{"formula": "La2Pd4GaAs3", "sg": "C222", "case": "Ag substituting for Pd (site 3 of 3), 1 in 12", "xc": "r2SCAN meta-GGA", "unit-cell parameter a [angstrom]": 6.134, "lattice parameter b [angstrom]": 6.155, "c-axis length [angstrom]": 10.43, "average distance from the dopant site to its 5 nearest neighbors [angstrom]": 2.618, "change in average atomic volume [%]": 0.879}
{"formula": "CoRu3Ca2B4", "sg": "P-4m2", "xc": "r2SCAN meta-GGA", "unit-cell parameter a [angstrom]": 3.892, "c-axis length [angstrom]": 9.791}
{"formula": "Mo3TiSe4Te4", "sg": "P3m1", "case": "Bi-on-Se substitution (site 2 of 4), substitution level 1/12", "xc": "r2SCAN+rVV10", "unit-cell parameter a [angstrom]": 3.494, "c-axis length [angstrom]": 26.80, "average distance from the dopant site to its 3 nearest neighbors [angstrom]": 2.890, "change in average atomic volume [%]": 0.826}
{"formula": "Co5Ge3", "sg": "P6_3/mcm", "case": "Zn-on-Ge substitution, substitution level 1/12", "xc": "r2SCAN meta-GGA", "unit-cell parameter a [angstrom]": 6.877, "c-axis length [angstrom]": 4.743, "average distance from the dopant site to its 9 nearest neighbors [angstrom]": 2.513, "change in average atomic volume [%]": -0.192}